{"formula": "Na3Cu5O4", "sg": "Cm", "xc": "PBEsol", "directionally averaged hole effective mass (harmonic mean) [m_e]": 0.920}
{"formula": "Ti3SiO8", "sg": "C2/m", "xc": "PBE", "directionally averaged hole effective mass (harmonic mean) [m_e]": 2.155}
{"formula": "Sn4S5Se3", "sg": "Cm", "case": "Cm order with 33% unlike pairs", "xc": "LDA", "remark": "doubtful", "directionally averaged hole effective mass (harmonic mean) [m_e]": 0.702}
{"formula": "cubic BaTiO3", "xc": "TPSS", "remark": "doubtful", "directionally averaged hole effective mass (harmonic mean) [m_e]": 1.157}
{"formula": "BaSn3O4", "sg": "Cm", "case": "external pressure of 2 GPa", "xc": "rev-vdW-DF2", "directionally averaged hole effective mass (harmonic mean) [m_e]": 1.131}
{"formula": "Pb2ZnS2Se", "sg": "Cm", "xc": "LDA", "directionally averaged hole effective mass (harmonic mean) [m_e]": 0.413}
{"formula": "TaSbO5", "sg": "I4mm", "case": "external pressure of 8 GPa", "xc": "r²SCAN+rVV10", "remark": "doubtful", "directionally averaged hole effective mass (harmonic mean) [m_e]": 1.431}
{"formula": "NbVO5", "sg": "Cm", "case": "+1.6% (001) biaxial strain", "xc": "rSCAN", "directionally averaged hole effective mass (harmonic mean) [m_e]": 2.110}
{"formula": "Ge3In2O6", "sg": "I4/mmm", "xc": "AM05", "directionally averaged hole effective mass (harmonic mean) [m_e]": 1.065}
{"formula": "NaBiTe2", "sg": "Fdd2", "xc": "PBEsol", "directionally averaged hole effective mass (harmonic mean) [m_e]": 0.662, "structural energy difference relative to the P4/mmm form [meV per atom]": -77.32}
{"formula": "WMo3S4Se4", "sg": "P3m1", "case": "-1% (0001) biaxial strain", "xc": "r²SCAN+D3(BJ)", "directionally averaged hole effective mass (harmonic mean) [m_e]": 1.050, "total energy per atom referenced to zero strain [meV per atom]": 3.321, "mean in-plane stress σ∥ (positive = tensile) [GPa]": -2.693}
{"formula": "LiAlSbNbO6", "sg": "Pm", "xc": "PBEsol", "remark": "doubtful", "directionally averaged hole effective mass (harmonic mean) [m_e]": 2.027}
{"formula": "Zn2SSe", "sg": "P3m1", "xc": "r2SCAN", "directionally averaged hole effective mass (harmonic mean) [m_e]": 0.381}
{"formula": "gamma-Zn3P2O8", "case": "under uniaxial strain of +2% in the [010] direction, other dimensions fixed", "xc": "LDA", "directionally averaged hole effective mass (harmonic mean) [m_e]": 2.232}
{"formula": "Ga2ScIn3N6", "sg": "C2", "xc": "rSCAN", "directionally averaged hole effective mass (harmonic mean) [m_e]": 0.618}
{"formula": "TaNbO5", "sg": "Pmc21", "case": "+0.75% uniaxial strain along [010]", "xc": "AM05", "remark": "doubtful", "directionally averaged hole effective mass (harmonic mean) [m_e]": 5.046}